r2SCAN+rVV10 gives AgPS₃ [P4₂/mnm, no. 136] a theoretical bandgap of 1.69 eV.
r2SCAN+rVV10 predicts that La₆SiSe₃S₂ [C2/m, no. 12] has a plasma energy of 3.35 eV, an rms electron group velocity at EF of 5.27 ×10⁵ m/s, a ρ0 × λ of 24.4 ×10⁻¹⁶ Ω m², a plasma frequency along the direction where it is lowest of 2.90 eV, a max. plasma freq. of 3.71 eV and a ρλ product along the best axis of 20.6 ×10⁻¹⁶ Ω m².
r²SCAN predicts that Mn3Co2 [R-3m] has a reflectance (λ = 450 nm) of 56 %, a reflectance (λ = 550 nm) of 55 %, a reflectance (λ = 633 nm) of 56 % and a reflectance (λ = 650 nm) of 57 %.
r2SCAN+rVV10 predicts that C₅H₂S₄ [P2₁2₁2₁, no. 19] has an electron density-of-states effective mass of 2.6 m0, an effective density of states in the conduction band at 300 K of 1.1e+20 per cm³, an energy separation to the next conduction band of 0.00 eV, a hole mass of 3.2 m0, a DOS effective mass m*_DOS (holes) of 4.5 m0 and an effective density of states in the valence band at 300 K of 2.4e+20 per cm³.
r²SCAN predicts that Co₂Sc₇S₂ [Imm2, no. 44] has a lightness in the CIE L*a*b* color space of 74, a redness (a*) of 0.00, a b* of 2 and a CIELAB chroma of 2.
r²SCAN gives InTa₃C [Cmcm, no. 63] a NN Ta–C separation of 2.11 Å and a NN Ta–In separation of 2.84 Å.
r²SCAN predicts that RhRbF₆ [R3̄, no. 148] has an energy above the convex hull of 0.0 meV/atom, a crystal binding energy relative to isolated atoms of 3.51 eV per atom and a crystal density of 4.04 g/cc.
r2SCAN+rVV10 shifted to the HSE06 gap predicts that Na2BaCeSe4 [P2/m] has a refractive index for 589 nm light polarised at an angle of 46° to the a-axis of 2.69, a nb(589 nm) of 2.89 and an index of refraction at 589 nm for light polarized 25° from the c-axis of 3.40.
r²SCAN gives Ga₃ZnPt₄Ca₂ [P4̄m2, no. 115] an average Bader charge of Ca of 1.46 e, an average Bader charge of Pt of -1.19 e, an average Bader charge of Zn of 0.40 e and an average Bader charge of Ga of 0.47 e.
r2SCAN+U predicts that VSc₂FeO₆ [P1, no. 1] has an EFG Vzz (Fe) of 14.8 ×10²¹ V/m², a ηQ(Fe) of 0.22, an EFG Vzz (V) of 5.87 ×10²¹ V/m², a ηQ(V) of 0.34, an absolute value of the nuclear quadrupole coupling constant of vanadium of 7.38 MHz and a position of the highest-frequency peak in the vanadium NQR spectrum of 1.56 MHz.
r2SCAN+rVV10 predicts that Sn₃Se₂S [Immm, no. 71] has a shear modulus μ of 32.2 GPa, a Young modulus of 81.3 GPa, a Poisson's ratio (μ) of 0.26, a crystal density of 5.83 g/cc, a bulk modulus of 57.4 GPa and a universal anisotropy index A^U of 2.3.
r2SCAN+U predicts that NpGa₂Cl₆ [P4₂/mnm, no. 136] has a NN Np–Cl separation of 2.60 Å and a NN Ga–Cl separation of 2.88 Å.